Simulation summary

## Sb8SeS5Te6 in Pm
r2SCAN+D3(BJ) results
mean atomic volume: 28.8 A^3/atom

## CHf4OSi2 in No. 164
r²SCAN results
mean atomic volume: 15.0 A^3/atom

## Sc2AgCu2 in I4/mmm
HISS results
mean atomic volume: 17.3 A^3/atom

## Co2Pt3 in No. 12
EAM (force field) results
mean atomic volume: 13.3 A^3/atom